{"compound": "Al3PSb2", "space_group": "P3m1, No. 156", "method": "HISS+SOC", "calculated minimum direct band gap [eV]": 0.798}